formula; space group; case; functional; shortest Bi–N separation, defect charge -1 [Å]; magnitude of the Bi displacement from its lattice site for defect charge -1 [Å]; shortest Bi–N separation, defect charge -2 [Å]; magnitude of the Bi displacement from its lattice site for defect charge -2 [Å]; shortest Bi–N separation, defect charge -4 [Å]; magnitude of the Bi displacement from its lattice site for defect charge -4 [Å]
ScAl7N8; Cm; Bi on Al's site, an ordered alloy, on the 2a site with 4 N neighbours at a mean 1.91 Å; DD-RSH-CAM; 2.31; 0.22; 2.32; 0.38; 2.31; 0.39